DFT results

* Ta-W-Pt compound Ta5W4Pt (P4/mmm, No. 123), (110) slab, 4.6 Å thick: SG4 (remark: doubtful: it includes the strain energy of another functional's geometry) surface energy γ 2.98 J/m²
* InAl3As3Sb(11-20) surface (R3m, No. 160), 10.4 Å thick: PBEsol surface energy γ 0.61 J/m²